Calculations on BiMoN2 [R-3m] with HSE06 yield a calculated band gap of 0.00 eV.

Calculations on Ta4SnC2As [P-6m2] with HSE12s yield a calculated band gap of 0.00 eV.

Calculations on Ge2BiO3 [C2/m] with SCAN+rVV10 yield a calculated band gap of 0.00 eV.

Calculations on Ga2InP2As [Pmm2] with r2SCAN yield a calculated band gap of 1.14 eV.

With optB88-vdW, we obtain for SrCaY4O8 [Amm2] (+2.4% isotropic strain within the (001) plane) a calculated band gap of 3.22 eV.

With evGW0@r2SCAN, we obtain for In4Ga2P5As [P3m1] (+3% [1-100] uniaxial strain) a calculated band gap of 0.82 eV.

With HSE06, we obtain for Ti2NiPt [Pmm2] (at a pressure of 2 GPa) a calculated band gap of 0.00 eV.

Calculations on Hf3S2Se2Te2 [P3m1] with HSE12 (remark: doubtful) yield a calculated band gap of 0.26 eV.